First-principles data

BiRuFe2O6 [R3, rhombohedral] by AM05 -> cell volume per atom 11.4 Å3/atom
2H-NbS2 [P63/mmc] by GFN1-xTB (tight binding) (remark: doubtful: it relaxed to a cell whose proportions differ from the given one's by over 8%) -> cell volume per atom 16.3 Å3/atom
Li2V3NbO8 [Cc, monoclinic] by PBE+U -> cell volume per atom 10.9 Å3/atom
Fe2Co3Ni [Cm], +0.75% biaxial strain in the (100) plane by DFT (PBE) -> cell volume per atom 11.4 Å3/atom